[DFT (r2SCAN)] LaAg2Zn2 [Fmmm]: computed band gap = 0.00 eV
[DFT (PBEsol)] PbGeTeO6 [P312]: computed smallest direct gap = 2.389 eV
[HISS] NaLi₂Zr₃Rh₃Sn₃ [Imm2, no. 44]: transverse speed of sound in a polycrystal = 3.097 km/s, elastic Debye temperature = 400.4 K
[WC] TiPSe [Immm, no. 71] (remark: doubtful: it includes the strain energy of another functional's geometry): formation energy = -1.05 eV/atom
[HISS] KNaBa₂Br₆ [R3, no. 146], (0001)-plane biaxial strain: +1.5%: computed smallest direct gap = 6.081 eV
[DFT (r2SCAN)] KSrRhH₆ [F-43m, no. 216], (110)-plane biaxial strain: +3%: density = 3.253 g/cm³, mean distance to the nearest neighbour = 1.895 Å, shortest distance from K to its first shell of neighbours = 2.709 Å, longest distance from K to its first shell of neighbours = 2.829 Å, strain normal to the (110) plane = -1.885 %
[DFT (PBEsol)] Ca2SnSeS2 [C2]: volume = 24.0 Å³/atom
[DFT (r2SCAN)] SrMgZn₂Ge₂ [P-3m1, no. 164], (0001)-plane biaxial strain: -1.6%: lattice constant a = 4.203 Å, lattice constant c = 7.996 Å, density = 5.267 g/cm³, mean distance to the nearest neighbour = 2.650 Å, shortest distance from Zn to its first shell of neighbours = 2.448 Å, longest distance from Zn to its first shell of neighbours = 2.448 Å